| Crystal | Symmetry | Case | Theory | Remark | Valence band maximum below the vacuum level [eV] |
|---|---|---|---|---|---|
| MgSiO₃ ilmenite | - | (0001)-oriented surface, thickness t = 4.6 Å | PBE | - | 4.5 |
| Hf₃TiSe₈ | C2/m | sheet, 2L | PBE+D3(BJ) | doubtful: the cells may differ in a second way, such as a distortion that only some of them made, so their differences needn't come from the stated change | 5.4 |
| ScAsSeTe₂ | - | sheet | HSEsol | doubtful | 6.1 |
| 4H-SiC | - | (101̄0)-oriented surface, 5.3 Å thick hydrogen-passivated film | PBEsol | - | 5.1 |